| formula | space group | system | method | remark | result |
|---|---|---|---|---|---|
| Cd₅S₃Se₂ | R3m | - | GGA-PBEsol | - | lowest Γ-point phonon frequency excluding acoustic modes (imaginary reported as negative) 26.31 1/cm; κl,avg (300 K) 6.145 W m-1 K-1; lattice thermal conductivity perpendicular to the c axis at room temperature 6.595 W m-1 K-1; mean κ_lat of the monoisotopic crystal at room temperature 6.312 W m-1 K-1 |
| Hf₂Pb | Cmcm | - | MACE-MPA-0 (machine-learned potential) | - | lowest Γ-point phonon frequency excluding acoustic modes (imaginary reported as negative) 52.92 1/cm |
| CuNiSn₄ | P4/mmm | - | SevenNet-0 (machine-learned potential) | - | lowest Γ-point phonon frequency excluding acoustic modes (imaginary reported as negative) 34.63 1/cm |
| Al₆CoPt₄Rh | I4/mmm | - | GGA-PBEsol | - | lowest Γ-point phonon frequency excluding acoustic modes (imaginary reported as negative) 35.35 1/cm |
| Ag₂Cd₂P₄Sr₃ | P3̄m1 | - | HSE | - | lowest Γ-point phonon frequency excluding acoustic modes (imaginary reported as negative) 48.35 1/cm |
| Al₃AsP₂ | P3m1 | +1.5% uniaxial strain along [1-100] | r²SCAN | - | lowest Γ-point phonon frequency excluding acoustic modes (imaginary reported as negative) 83.57 1/cm; κl,avg (300 K) 57.19 W m-1 K-1; lattice thermal conductivity perpendicular to the c axis at room temperature 66.19 W m-1 K-1; phonon thermal conductivity along the c-axis at room temperature 39.20 W m-1 K-1; mean κ_lat of the monoisotopic crystal at room temperature 57.19 W m-1 K-1 |
| PdTa₂ | I4/mmm | - | r²SCAN | - | lowest Γ-point phonon frequency excluding acoustic modes (imaginary reported as negative) 94.75 1/cm |
| Al₃InP₄ | Pmm2 | - | GFN1-xTB (tight binding) | - | lowest Γ-point phonon frequency excluding acoustic modes (imaginary reported as negative) 67.54 1/cm |
| InGaPSb | R3m | - | GGA-PBEsol | - | lowest Γ-point phonon frequency excluding acoustic modes (imaginary reported as negative) 29.40 1/cm |
| HfNb | P21/m | - | HSE | - | lowest Γ-point phonon frequency excluding acoustic modes (imaginary reported as negative) 45.24 1/cm |
| AlCo₃Mn₂ | Cmmm | - | PET-OMat-S (machine-learned potential) | - | lowest Γ-point phonon frequency excluding acoustic modes (imaginary reported as negative) 131.4 1/cm |
| MnCo5P | P4/mmm | - | MACE-MPA-0 (machine-learned potential) | - | lowest Γ-point phonon frequency excluding acoustic modes (imaginary reported as negative) 146.8 1/cm |
| GeO2 | I41/amd | - | vdW-DF3-opt1 | - | lowest Γ-point phonon frequency excluding acoustic modes (imaginary reported as negative) 188.4 1/cm |
| wurtz-stannite Cu₂S₄SiZn | - | +1.5% biaxial strain in the (001) plane, other dimensions held | GGA-PBEsol | - | lowest Γ-point phonon frequency excluding acoustic modes (imaginary reported as negative) 64.62 1/cm |
| O₅PV | P4/nmm | - | PET-OMat-S+D3(BJ) (machine-learned potential) | - | lowest Γ-point phonon frequency excluding acoustic modes (imaginary reported as negative) 16.25 1/cm |
| FeMnS₂ | P4̄m2 | - | rVV10 | doubtful | lowest Γ-point phonon frequency excluding acoustic modes (imaginary reported as negative) 178.1 1/cm |